Simulation summary

According to PBEsol ΔSCF on r2SCAN+rVV10 geometries, a surface Ge atom (bonded to H and 3 Ge; 2.8 Å below the adsorbate-free surface's top heavy atom) beside reacted F2 (split into 2 × F (on Si)) on Si0.5Ge0.5(100), with OH on each dimer's Si and H on its Ge, on alternate sides of the row (coverage 0.82 per nm²) (remark: one random arrangement of the alloy; a 3p hole stands in for the 3d one; other products may be lower) has a binding energy E_b of the germanium 3d5/2 level with respect to the vacuum level of the surface without adsorbates (calibrated to one measured line) of 33.29 eV and a Ge 3d5/2 core-level shift with respect to the substrate line of -0.08 eV.